Simulation summary

[rMS-RPBEl] Mg2SiO4 (space group P-3m1): average electron effective mass = 0.41 m_e
[optB88-vdW] zirconium platinum sulfide (ZrPtS₄) (space group P2/m, no. 10), uniaxial strain ε = -0.5% along [001]: average electron effective mass = 0.44 m_e